First-principles data

Task: estimate the r²SCAN result for phosphorus incorporated on the oxygen sublattice (P_O) in C-type yttrium(III) oxide.
Answer: minimum P–O interatomic distance in charge state +7 1.53 Å and displacement of P from the lattice site in charge state +7 2.36 Å